DFT results

Within PBE, the iridium beryllium silicide Ir$_2$BeSi (Fm$\bar{3}$m) is found to have a net magnetic moment μ of 0.00 μB/atom.
Within r2SCAN, the (001) facet of rubidium nickel arsenide RbNi$_2$As$_2$ (I4/mmm) (different cut, spin-unpolarized) is found to have a surface energy σ of 0.59 J m-2.